DFT results

Al(CH₃)ClI(a) → Al(CH₃)Cl(a) + I(a) on the Al-terminated (001) face of θ-CuAl₂ by optB88-vdW//rev-vdW-DF2 (remark: this method puts whole depositions too far uphill) → ΔEr (each adsorbed species calculated separately) 0.07 eV
a-Ga-Zn-O (cation ratio Ga:Zn = 1:2), O atom (bonded to 1 Ga and 3 Zn; 3.66 Å from the defect) at interstitial H (charge +1; as a hydroxyl; nearest metals Zn at 2.5 Å, Zn at 2.5 Å, Zn at 2.5 Å, Zn at 2.9 Å and Ga at 2.9 Å) by LAK on r2SCAN geometries (remark: such values missed their lab check; a learned potential made the glass) → ¹⁷O C_Q 1.76 MHz
rhodium aluminide (Pm3̄m), substitutional Ti on the Al site by LAK + defect scattering theory (remark: not checked against measurements) → residual resistivity per atomic percent in the dilute limit 10.3 μΩ cm per at.%
the gas-phase dissociation RuI3 → RuI2 + I by CCSD(T)//ωB97X-D3(BJ) (remark: not checked against measurements) → bond dissociation energy (BDE) at 0 K 1.62 eV
a-In-Ga-O (cation ratio In:Ga = 1:1), O atom (neighbours In at 2.09 Å (which has 6 O), In at 2.11 Å (6 O), In at 2.24 Å (5 O), In at 2.26 Å (6 O); 3.19 Å from the defect) at an O vacancy (charge +2; the missing O was bonded to 1 In and 2 Ga; nearest metals Ga at 1.9 Å, In at 2.5 Å, Ga at 2.7 Å, In at 3.4 Å and Ga at 3.5 Å) by HSE06 on r2SCAN geometries (remark: such values missed their lab check; a learned potential made the glass; includes a lasting rearrangement of the glass; the sign means little, as η is near 1) → ¹⁷O C_Q 3.17 MHz, asymmetry parameter η of the electric field gradient tensor 0.93
zirconium monosilicide (Cmcm), interstitial N atom by RPBE + defect scattering theory (remark: not checked against measurements; another form has nearly the same energy) → isotropic average of the dilute-limit defect resistivity per at.% 47.8 μΩ cm per at.%
pristine copper (111) substrate, Cl atom (bonded to 3 Cu of the surface; one of 2 alike) of reacted GeCl2 (split into Ge (on Cu) and 2 × Cl (on Cu)), coverage 1.14 × 10¹⁴ cm⁻² by RPBE ΔSCF on r2SCAN+rVV10 geometries (remark: not checked against measurements; other products may be lower) → Cl 2p3/2 binding energy plus the adsorbate-free surface's work function minus the 2p3/2 binding energy of Cl bonded to Ge in gaseous GeCl₂ -2.61 eV
CH₃C(O)NCH₂ on the (111) surface of nickel by RPBE//rev-vdW-DF2 (remark: the same calculation in rev-vdW-DF2 missed its lab check) → surface binding energy of the adsorbate, Eb (negative if bound) -0.87 eV, energy of formation from CH₄(g), NH₃(g), H₂O(g) and H₂(g) 4.48 eV